Calculated properties

HSE06+D3 predicts that C4Cl3CoO4Si in R3 has an electron effective mass of 8.82 m_0.
DFT-HSE06 gives Ba2TlVO6 in R-3 (remark: doubtful) an average volume per atom of 14 A^3/atom.